Calculated properties

Ta at the Σ3 symmetric tilt boundary with (112) boundary plane and [1-10] tilt axis in fcc Cu, most stable site, solute coverage of 1 atom per 0.63 nm² by r2SCAN meta-GGA => shortest Ta-Cu distance from the solute 2.57 Å, Bader charge of the Ta solute 1.20 e, Voronoi volume of the Ta solute 12.8 Å³